Au4Cu2Zn3(001) slab [#12], 17.7 Å film by DFT (r2SCAN) → work function Φ 4.5 eV
TiIrCoSi [F-43m], (110) surface, 6.3 Å film by DFT (r2SCAN) (remark: not the ground state) → surface energy 2.1 J m⁻²
BaPd2Ag4 [#139], neutral vacancy on the Ba sublattice (V_Ba), 28-atom cell, from the pure elements by r2SCAN+SOC (remark: doubtful: it includes the strain energy of another functional's geometry) → formation energy E_f 2.4 eV
HfZrVTeSe5 [#1] by r2SCAN+D3(BJ) → density of states within about 0.4 eV of the Fermi energy 0.378 states/eV per atom, spin polarisation near the Fermi level 64.55 %, largest atomic spin magnetic moment 1.563 μ_B, enthalpy of mixing ΔH_mix from the R3 end members HfZrVTe6 and HfZrVSe6 2.724 meV per atom